First-principles data

With r²SCAN, we obtain for a Zn atom (bonded to 4 O; 3.83 Å from the defect) at interstitial H (charge +1; as a hydroxyl; nearest metals Zn at 2.4 Å, Zn at 2.4 Å, Zn at 2.6 Å, Zn at 2.6 Å and In at 2.6 Å) in amorphous In-Zn oxide (In:Zn = 1:3) (remark: not checked against measurements; a learned potential made the glass; without the cell's charged background, about 0.2 eV higher per unit of positive charge; with the core hole its sign may differ) an initial-state Zn 1s binding-energy shift (relative to its element's mean in the defect-free film) of 0.13 eV and an initial-state Zn 1s binding-energy shift (relative to the same atom without the defect) of 0.02 eV.
Calculations on an N atom (bonded to 3 H, and to Si of the surface; donating 2 H bonds to Cl) of intact adsorbed NH3 on Si0.5Ge0.5(100)-(2×1), with one Cl on each dimer atom (coverage 0.82 per nm²) with HSE06 ΔSCF on r2SCAN+rVV10 geometries (remark: not checked against measurements; one random arrangement of the alloy) yield a core-level N 1s binding-energy shift (relative to N bonded to 3 H in gaseous NH3) of 0.14 eV.